At the r2SCAN level, interstitial Fe in TiSi2 (Fddd) shows a partial charge on iron from Bader analysis of -1.82 e, a μ(Fe) of 0.0 μ_B, a trace of the relaxation volume tensor of 16.7 Å3, a closest Fe-Si contact of 2.06 angstrom and a closest Fe-Ti contact of 2.49 angstrom.
At the r2SCAN+rVV10 level, one iron atom on free-standing monolayer 1H-MoS2 with oxygen in place of one sulfur of the upper face (initial adsorption site, atom arriving from below) shows an atoms-in-molecules (AIM) charge on Fe of 0.72 e, a Fe magnetic moment (Hirshfeld) of 2.41 μ_B, a spin moment of the whole cell (N↑ − N↓) of 2 μ_B, a shortest Fe–S distance d_min of 2.15 angstrom and a shortest Fe–Mo distance d_min of 2.52 angstrom.
At the r2SCAN on r2SCAN+rVV10 geometries level, a Fe atom (in C4FeO4; bonded to 4 C, and to 3 Cu of the surface) of reacted Fe(CO)5 (split into C4FeO4 (on Cu) and CO (on Cu)) on bare Cu(111) surface (θ = 1.14 nm⁻²) (remark: other products may be lower) shows a Fe Bader charge (ground state) of 0.60 e, a Bader atomic charge q(Fe) in the core-hole final state, hole charge counted of 0.49 e and a change in adsorbate Bader electron population from the ground state to the core-hole state (overestimates electron transfer) of 0.91.
According to r2SCAN+rVV10, lone Fe atom on a substrate-free h-BN monolayer having a divacancy (adsorbed state, relaxed) has an atoms-in-molecules (AIM) charge on Fe of 1.02 e, a Fe magnetic moment (Hirshfeld) of 3.47 μ_B, a spin moment of the whole cell (N↑ − N↓) of 4 μ_B, a shortest Fe–N distance d_min of 1.89 angstrom and a shortest Fe–B distance d_min of 2.13 angstrom.
According to r2SCAN, Fe substituting for Al at the (110) antiphase boundary in NiAl (nickel monoaluminide) (Pm-3m) (1/2[1-11] translation, with the structure then moved off ideal parallel to the fault plane) has a Q_Bader(Fe), site nearest the fault plane of 0.22 e, a nearest-neighbour distance of Fe at the site closest to the fault plane of 2.47 angstrom, a QTAIM charge of Fe at a site remote from the fault of 0.39 e, a Fe nearest-neighbour distance far from the fault plane of 2.474 angstrom and a V_rel (far from the fault) of -0.5 Å3.
At the r2SCAN+rVV10 level, one Fe atom on free-standing monolayer 1H-WSe2 with one W vacancy (where it lands from above) shows an atoms-in-molecules (AIM) charge on Fe of 0.80 e, a Fe magnetic moment (Hirshfeld) of 2.42 μ_B, a spin moment of the whole cell (N↑ − N↓) of 2 μ_B and a shortest Fe–Se distance d_min of 2.42 angstrom.
At the r2SCAN+rVV10 level, single Fe atom on freestanding 1H-MoTe2 monolayer with one Te vacancy in the top Te layer (initial adsorption site, atom arriving from below) shows an atoms-in-molecules (AIM) charge on Fe of 0.52 e, a Fe magnetic moment (Hirshfeld) of 2.83 μ_B, a spin moment of the whole cell (N↑ − N↓) of 2 μ_B and a shortest Fe–Te distance d_min of 2.43 angstrom.
At the r2SCAN+rVV10 level, single Fe adatom on a free-standing pristine hexagonal SiO2 bilayer (adsorbed state, relaxed) shows an atoms-in-molecules (AIM) charge on Fe of 0.07 e, a Fe magnetic moment (Hirshfeld) of 3.93 μ_B, a spin moment of the whole cell (N↑ − N↓) of 4 μ_B and a shortest Fe–O distance d_min of 2.27 angstrom.
At the r2SCAN+rVV10 level, one Fe atom on free-standing graphene with a 21.8° tilt boundary of pentagons and heptagons (where it lands) shows an atoms-in-molecules (AIM) charge on Fe of 0.88 e, a Fe magnetic moment (Hirshfeld) of 2.67 μ_B, a spin moment of the whole cell (N↑ − N↓) of 2 μ_B and a shortest Fe–C distance d_min of 2.11 angstrom.
At the r2SCAN level, Fe replacing Ti at the peak of the γ-surface path for a 1/2[1-10] displacement on (110) in TiN (titanium mononitride) (Fm-3m) shows a Q_Bader(Fe), site nearest the fault plane of 1.09 e, a nearest-neighbour distance of Fe at the site closest to the fault plane of 1.961 angstrom, a QTAIM charge of Fe at a site remote from the fault of 1.25 e, a Fe nearest-neighbour distance far from the fault plane of 2.143 angstrom and a V_rel (far from the fault) of -0.2 Å3.